Calculated properties

DFT (LDA) run on Ga2NP in No. 156, neutral N vacancy defect, 36-atom cell, from the pure elements (remark: doubtful: it includes the strain energy of another functional's geometry) finished: formation energy = 1.82 eV
DFT (r2SCAN) run on InGa2AlAs4 in No. 115, neutral As vacancy defect (next to 2 Ga and 2 In), 64-atom cell, from the pure elements finished: formation energy = 2.93 eV
DFT-PBEsol run on Be5Hf in P6/mmm, neutral Be-on-Hf antisite, 54-atom cell, Be-rich (remark: doubtful: it includes the strain energy of another functional's geometry) finished: formation energy = 1.41 eV
DFT-PBE run on TaNbCN in No. 160, neutral C vacancy defect, 28-atom cell, from the pure elements finished: formation energy = 1.04 eV
vdW-DF-cx run on W2B in No. 140, neutral N in an interstitial position, 24-atom cell, W-rich (remark: doubtful: it includes the strain energy of another functional's geometry) finished: formation energy = 1.95 eV
PET-OMat-S (machine-learned potential) run on GeSb2Te4 in No. 166, neutral Ge vacancy defect, 28-atom cell, from the pure elements finished: formation energy = 0.45 eV
DFT-PBEsol run on 4H-BaMnO3 in P63/mmc, neutral Ba vacancy (site 2 of 2), 40-atom cell, from the pure elements (remark: not the ground state) finished: formation energy = 7.88 eV
PBE+D3(BJ) run on GaAl2PAs2 in No. 156, neutral Al-on-As antisite (next to 1 Al and 3 Ga), 24-atom cell, from the pure elements (remark: doubtful: it includes the strain energy of another functional's geometry) finished: formation energy = 2.55 eV
DFT-PBEsol run on β1-PdZn, neutral Zn-on-Pd antisite, 32-atom cell, Zn-rich finished: formation energy = 0.17 eV
rVV10 run on AgTa2Sb3 in No. 115, neutral Sb vacancy defect (5-fold site), 24-atom cell, from the pure elements (remark: doubtful: it includes the strain energy of another functional's geometry) finished: formation energy = 2.94 eV
DFT (r2SCAN) run on ZrNbCN in No. 160, neutral C vacancy defect, 28-atom cell, from the pure elements finished: formation energy = 1.81 eV
DFT-PBEsol run on CuP2 in No. 14, neutral P vacancy defect (5-fold site), 24-atom cell, P-rich finished: formation energy = 2.33 eV
RPBE run on In2AlGaAs3Sb in Pm, neutral Sb vacancy, 32-atom cell, from the pure elements (remark: doubtful: it includes the strain energy of another functional's geometry) finished: formation energy = 1.06 eV
DFT-PBEsol run on CdCaO2 in No. 115, neutral Ca vacancy defect, 32-atom cell, from the pure elements finished: formation energy = 9.08 eV
DFT-PBEsol run on InGa4AlN6 in No. 156, neutral Al-on-Ga antisite (site 1 of 4), 36-atom cell, from the pure elements finished: formation energy = -1.72 eV
MACE-MPA-0 (machine-learned potential) run on Al3AsSb2 in P-4m2, neutral H interstitial, 24-atom cell, from the pure elements finished: formation energy = 1.05 eV
DFT (LDA) run on MnCr2O4 in No. 109, neutral Cr-on-Mn antisite, 28-atom cell, from the pure elements (remark: doubtful: it includes the strain energy of another functional's geometry) finished: formation energy = 0.54 eV
PET-OMat-S (machine-learned potential) run on Zr2V2GeSi in No. 99, neutral Ge vacancy defect, 24-atom cell, from the pure elements finished: formation energy = 3.90 eV
SevenNet-0 (machine-learned potential) run on TiGa3 in No. 221, neutral Ti-on-Ga antisite, 32-atom cell, Ga-rich finished: formation energy = 1.31 eV
SevenNet-0 (machine-learned potential) run on MoVS2Te2 in No. 156, neutral Te vacancy defect (next to 3 Mo), 24-atom cell, from the pure elements (remark: doubtful: it includes the strain energy of another functional's geometry) finished: formation energy = 1.46 eV
DFT-PBEsol run on WSiC2 in No. 186, neutral Si vacancy defect, 32-atom cell, from the pure elements (remark: doubtful: it includes the strain energy of another functional's geometry) finished: formation energy = 4.22 eV
MACE-MPA-0 (machine-learned potential) run on alpha-quartz SiO2 in P3121, neutral O vacancy, 27-atom cell, O-rich finished: formation energy = 6.00 eV
DFT-PBEsol run on HfTiO4 in I-4m2, neutral Hf vacancy, 30-atom cell, from the pure elements finished: formation energy = 17.10 eV
PBE+D3(BJ) run on HfSSe in No. 164, neutral S vacancy defect, 24-atom cell, from the pure elements (remark: doubtful: the cell isn't fully relaxed) finished: formation energy = 4.38 eV